Computed values

EAM (force field) predicts that TaW₂Cu (Fm-3m) has a compression modulus of 228 GPa.

PBEsol predicts that HfZr2Pt4Ge4 (Immm) has a compression modulus of 185 GPa.

PET-OMAD-S (machine-learned potential) gives TiRh4Al5 (P4/mmm) a compression modulus of 164 GPa.

PBEsol gives Y₂Ag₅Si₂ (P4/mmm) (keeping the Y₂Pd₅Si₂ lattice) a compression modulus of 169 GPa.

PET-OMat-S (machine-learned potential) gives V2FePt9 (P4/mmm) a compression modulus of 220 GPa.

r2SCAN predicts that VFeCoGe (P4mm) has a compression modulus of 153 GPa.

PET-OMat-S (machine-learned potential) predicts that Cs2RbCoO6 (Fm-3m) has a compression modulus of 23 GPa.

MACE-MPA-0 (machine-learned potential) predicts that In₂CuVS₄ (Amm2) (remark: doubtful: it relaxed to a cell whose proportions differ from the given one's by over 8%) has a compression modulus of 47 GPa.

MACE-MPA-0 (machine-learned potential) gives Ti₂TaOs (P4/mmm) a compression modulus of 187 GPa.

r2SCAN predicts that Li₂V₂SeTe₃ (P3m1) (at a pressure of 4 GPa) has a compression modulus of 72 GPa.

r2SCAN predicts that TiGeO₄ (I-4) has a compression modulus of 10 GPa.

PET-OMat-S (machine-learned potential) predicts that Ni₂PSb₂Cl (P2₁) has a compression modulus of 80 GPa.